Computed values

formula, space group, system, theory, remark, result
CaIr2O6, P-31m, -, PBEsol, -, vt (polycrystal) 2.337 km/s; Debye temperature from elastic wave velocities 334.3 K
TaMo6, R-3m, -, r2SCAN, -, electronic density of states near the Fermi level (within about 0.2 eV) 0.474 states/eV per atom
Cu3GeN, Pm-3m, -, PBEsol, -, bulk modulus 146 GPa
HfCoP, P-62m, -, r2SCAN, doubtful, ρ(300 K) 161.8 micro-ohm cm
Ga4NAs2Sb, I-42m, under 1 GPa pressure, HSE06, -, computed Eg (direct) 1.076 eV
Sn2TeSe6, P-31m, -, r²SCAN+D3(BJ), -, calculated density 5.743 g cm⁻³; mean nearest-neighbour distance 2.727 Å; a-axis length 6.691 Å; unit cell dimension c 6.256 Å; average distance from Se to its 3 nearest neighbors 2.746 Å
TaIrGe, P-6m2, keeping the HfIrGe lattice, r2SCAN, -, mean nearest-neighbour distance 2.641 Å; mean distance d_avg of the 14 nearest atoms from the Ta site 2.943 Å
TaMoAsP, Imm2, -, LDA, -, ΔHf -0.68 eV atom⁻¹
AgNaCu2Se2, P-3m1, -, r2SCAN, -, calculated density 6.125 g cm⁻³; mean nearest-neighbour distance 2.577 Å; a-axis length 4.087 Å; unit cell dimension c 7.793 Å; mean distance d_avg of the 12 nearest atoms from the Ag site 2.935 Å
MgSnBr6, R-3, "+3% (0001) biaxial strain, out-of-plane dimension fixed", evGW@r²SCAN, -, computed Eg (direct) 3.480 eV
Mg3Pt2AuGa3, P-62m, -, r2SCAN, doubtful, electronic density of states near the Fermi level (within about 0.2 eV) 0.340 states/eV per atom
hafnium disilicide (HfSi2), P6222, -, r²SCAN+rVV10, -, ΔHf -0.49 eV atom⁻¹
NaAgHgSiTe4, I-4, -, r2SCAN, -, ΔHf -0.34 eV atom⁻¹
Sn3GeSi2, Imm2, -, HISS, doubtful, computed energy band gap 0.41 eV
CoPt2Pd, P4/mmm, -, r2SCAN, -, electronic density of states near the Fermi level (within about 0.2 eV) 0.816 states/eV per atom; average Fermi velocity 4.879 10⁵ m/s; spin polarization near the Fermi level -46.63 %; maximum local spin moment 2.247 Bohr magnetons
Zn4Se3Te, Cm, -, WC, doubtful: it includes the strain energy of another functional's geometry, ΔHf -0.57 eV atom⁻¹